DFT results

According to r2SCAN, the point defect Sb_Si in low quartz (O2Si) (charge +1, atom: Si with 4 O at 1.60 to 1.67 Å, 3.2 Å from the defect) has a Bader charge of Si (ground state) of 3.23 e and a change in the Bader charge of Si (from the perfect crystal) of 0.00 e.

According to r2SCAN on r2SCAN+rVV10 geometries, a surface Si atom (bonded to 3 Co, and to N of the adsorbate; 0.1 Å above the adsorbate-free surface's top heavy atom) beside intact adsorbed SiH3(NEt2) on clean CoSi2(111) with the surface stacking sequence Si/Co/Si (adsorbed at an areal density of 0.91/nm²) (remark: at best metastable, as a reacted form is lower) has a Bader charge of Si (ground state) of 0.80 e and a Bader charge of Si (with the core hole, counting its charge) of -0.02 e.

At the r2SCAN on r2SCAN+rVV10 geometries level, a Si atom (in Cl2HSi; bonded to H and 2 Cl, and to Ti of the surface) of reacted SiHCl3 (split into Cl2HSi (on Ti) and Cl (on Ti)) on pristine TiN (100) facet (adsorbed at an areal density of 0.86/nm²) (remark: other products may be lower) shows a Bader charge of Si (ground state) of 1.53 e, a Bader charge of Si (with the core hole, counting its charge) of 0.95 e and an adsorbate's gain of Bader electrons with the core hole (which overstates the charge transfer) of 0.79.

At the r2SCAN on r2SCAN+rVV10 geometries level, a surface Si atom (bonded to 4 Ni and Si, and to F of the adsorbate; 0.1 Å above the adsorbate-free surface's top heavy atom; one of 2 alike) beside reacted MoF6 (split into F4Mo (on Ni and Si) and 2 × F (on Si)) on bare NiSi(010), in the setting Pnma, whose b is the shortest axis (coverage 0.89 per nm²) (remark: the thin slab distorts; the surface is metastable, as it has a lower form; other products may be lower) shows a Bader charge of Si (ground state) of 1.10 e, a Bader charge of Si (with the core hole, counting its charge) of 0.46 e and a range of the initial-state Si 2p3/2 shifts over the like atoms (highest less lowest) of 0.09 eV.

At the r2SCAN on r2SCAN+rVV10 geometries level, a surface Si atom (bonded to H and 3 Si; 0.2 Å below the adsorbate-free surface's top heavy atom) beside reacted GeH4 (split into GeH3 (on Si) and H (on Si)) on unpassivated silicon (100) in the p(2×2) tilted-dimer structure (adsorbed at an areal density of 0.85/nm²) (remark: other products may be lower) shows a Bader charge of Si (ground state) of 0.65 e and a Bader charge of Si (with the core hole, counting its charge) of -0.64 e.

At the r2SCAN (VASP) level, Si on Ga's site at the intrinsic stacking fault on (111) in GaAs in F-43m (charge +1) shows a Bader charge of Si (on the site nearest the fault plane) of 1.1 e, a shortest Si-As distance (on the site nearest the fault plane) of 2.395 Å, a displacement of Si off its site (on the site nearest the fault plane) of 0.00 Å, a Bader charge of Si (far from the fault) of 1.1 e, a shortest Si-As distance (far from the fault) of 2.396 Å and a displacement of Si off its site (far from the fault) of 0.00 Å.

At the r2SCAN level, P on Si's site in beta-Si3N4 in P63/m (charge +1, atom: Si with 4 N at 1.72 to 1.79 Å, 2.9 Å from the defect) shows a Bader charge of Si (ground state) of 3.08 e and a change in the Bader charge of Si (from the perfect crystal) of 0.00 e.

According to r2SCAN on r2SCAN+rVV10 geometries, a Si atom (bonded to 4 F, and to 2 O of the surface) of intact adsorbed SiF4 on amorphous HfO2 surface at a coverage of 6.7 OH per nm² (adsorbed at an areal density of 0.84/nm²) (remark: one small patch, and a learned potential made the glass) has a Bader charge of Si (ground state) of 3.29 e, a Bader charge of Si (with the core hole, counting its charge) of 3.53 e and an adsorbate's gain of Bader electrons with the core hole (which overstates the charge transfer) of 0.37.

According to r2SCAN on r2SCAN+rVV10 geometries, a Si atom (in C3H9Si; bonded to 3 C, and to O of the surface) of the adsorbed product of the step O-H* + SiMe3(NMe2) → O-SiMe3* + HNMe2 on dimer-reconstructed Si0.5Ge0.5(100) bearing OH on Si and H on Ge in all dimers, in an alternating left-right pattern along the row (adsorbed at an areal density of 0.82/nm²) (remark: one random arrangement of the alloy; the product may have lower forms) has a Bader charge of Si (ground state) of 2.93 e, a Bader charge of Si (with the core hole, counting its charge) of 2.23 e and an adsorbate's gain of Bader electrons with the core hole (which overstates the charge transfer) of 0.25.

At the r2SCAN on r2SCAN+rVV10 geometries level, a surface Si atom (bonded to H, 2 Si and 4 Ti; level with the adsorbate-free surface's top heavy atom) beside adsorbed atomic H on bare C54-TiSi2(001) (coverage 0.64 per nm²) (remark: the thin slab distorts; the surface is metastable, as it has a lower form) shows a Bader charge of Si (ground state) of -0.04 e and a Bader charge of Si (with the core hole, counting its charge) of -0.72 e.

According to r2SCAN, the H_i–N_O complex in HfO4Si in I41/amd, No. 141 (defect charge of 0) has a Bader charge of Si (one atom 1.9 Å from the defect's centre) of 3.16 e, a Bader charge of Hf (one atom 2.2 Å from the defect's centre) of 2.70 e, a Bader charge of Hf (one atom 2.4 Å from the defect's centre) of 2.71 e, a Bader charge of O (one atom 2.5 Å from the defect's centre) of -1.48 e, a Bader charge of O (mean over 5 atoms 2.6 Å from the defect's centre) of -1.49 e and a Bader charge of O (one atom 2.7 Å from the defect's centre) of -1.48 e.

According to r2SCAN on r2SCAN+rVV10 geometries, a surface Si atom (bonded to 3 C, and to O of the adsorbate; level with the adsorbate-free surface's top heavy atom) beside reacted H2O2 (split into OH (with H from the slab, on Si) and H2O (with no bond to the surface)) on H-terminated 4H-SiC(0001) (one H per surface Si) (adsorbed at an areal density of 1.02/nm²) (remark: other products may be lower) has a Bader charge of Si (ground state) of 2.90 e and a Bader charge of Si (with the core hole, counting its charge) of 2.15 e.

At the r2SCAN level, vacancy-mediated migration of Si in B2Ti in P6/mmm, No. 191 (replacing titanium, with a titanium-site vacancy as its partner) shows a Bader charge of Si (at the transition state) of 1.08 e, a magnetic moment of Si (at the transition state) of 0.06 μB, a relaxation volume (at the transition state) of 4.7 Å³, a shortest Si-B distance (at the transition state) of 2.13 Å and a shortest Si-Ti distance (at the transition state) of 2.42 Å.

At the r2SCAN on r2SCAN+rVV10 geometries level, a Si atom (bonded to H and 3 N) of intact adsorbed SiH(NMe2)3 on F-terminated amorphous Al2O3 (7.2 F nm⁻²) (adsorbed at an areal density of 0.90/nm²) (remark: one small patch, and a learned potential made the glass; the surface is metastable, as it has a lower form) shows a Bader charge of Si (ground state) of 2.95 e, a Bader charge of Si (with the core hole, counting its charge) of 2.65 e and an adsorbate's gain of Bader electrons with the core hole (which overstates the charge transfer) of 0.08.

At the r2SCAN on r2SCAN+rVV10 geometries level, a Si atom (bonded to 4 C) of intact adsorbed SiMe4 on O-precovered Ru(0001) (0.25 ML, hcp sites, 2×2) (adsorbed at an areal density of 0.99/nm²) (remark: the hole is probably overscreened in this small cell) shows a Bader charge of Si (with the core hole, counting its charge) of 1.83 e and an adsorbate's gain of Bader electrons with the core hole (which overstates the charge transfer) of 0.26.

At the r2SCAN on r2SCAN+rVV10 geometries level, a Si atom (bonded to 2 H and 2 I) of intact adsorbed SiH2I2 on adsorbate-free Ir (111) facet (adsorbed at an areal density of 0.98/nm²) (remark: at best metastable, as a reacted form is lower) shows a Bader charge of Si (ground state) of 2.19 e, a Bader charge of Si (with the core hole, counting its charge) of 0.76 e and an adsorbate's gain of Bader electrons with the core hole (which overstates the charge transfer) of 0.89.

According to r2SCAN on r2SCAN+rVV10 geometries, a Si atom (bonded to H and 3 N, and to O of the surface) of intact adsorbed SiH(NMe2)3 on amorphous InGaZnO4 surface at a coverage of 6.9 OH per nm² (adsorbed at an areal density of 0.86/nm²) (remark: one small patch, and a learned potential made the glass; the surface is metastable, as it has a lower form; at best metastable, as a reacted form is lower) has a Bader charge of Si (ground state) of 2.98 e, a Bader charge of Si (with the core hole, counting its charge) of 2.66 e and an adsorbate's gain of Bader electrons with the core hole (which overstates the charge transfer) of 0.24.

According to r2SCAN on r2SCAN+rVV10 geometries, a Si atom (in C2H6Si; bonded to 2 C, and to 2 Ru of the surface) of reacted SiMe2Cl2 (split into C2H6Si (on Ru) and 2 × Cl (on Al and Ru)) on pristine RuAl (110) facet (adsorbed at an areal density of 1.00/nm²) (remark: other products may be lower) has a Bader charge of Si (ground state) of 1.83 e, a Bader charge of Si (with the core hole, counting its charge) of 0.76 e and an adsorbate's gain of Bader electrons with the core hole (which overstates the charge transfer) of 1.41.